When O(N) in h-BN in P63/mmc (at the measured lattice, charge 0, spin 1/2, about Cs symmetry, nucleus: O with 3 B at 1.44 to 1.61 Å, part of the defect, 1.61 Å from the atom with the most spin) is calculated with DD-PBE0 on HSE06 geometries, the a_iso(¹⁷O) is -78.3 MHz, the axial component of the ¹⁷O hyperfine tensor, (A∥ − A_iso)/2 is -5.73 MHz, the ¹⁷O quadrupolar coupling constant CQ is 5.03 MHz and the spin density integrated over the atom's Voronoi cell is 0.057 electrons.

We ran rev-vdW-DF2 on interstitial S inside the layer in free-standing monolayer WS2 (2H) under 2% biaxial tension (remark: the same atoms are lower as another defect; not checked against measurements) and found that its binding energy of the free neutral atom to the sheet (positive if bound) is -2.26 eV.

We ran PBE0-D3(BJ) on r2SCAN+rVV10 geometries on the reaction Zr-O + H2O → Zr-OH + H-O of one molecule with one Zr-O bond in amorphous ZrSiO4 network (local environment of one typical 1.99 Å bond: 8 O around the attacked Zr, 1 Si and 1 Zr on the leaving O, whose remaining bond makes 160° with that bond) (remark: the same calculation in r2SCAN+rVV10 missed its lab check on reaction energies; a learned potential made the glass; other bonds change too; the search is unsure in glasses with a metal; the attacked bond doesn't fully break) and found that its product-state energy with the free molecule plus empty glass as the zero of energy (negative = more stable) is 0.95 eV.

When one N atom replacing one O atom in amorphous In-Ga oxide (In:Ga atomic ratio 1:2) (O site, original bond lengths 1.78 Å (Ga), 2.05 Å (In), 2.12 Å (In), Fermi energy at the CBM, relative to ½N2 and ½O2) is calculated with HSE06 (remark: a learned potential made the glass; not checked against measurements, and a related check on crystals missed; one site in one model; includes a lasting rearrangement of the glass), the E_form, charge state +1 is 6.73 eV.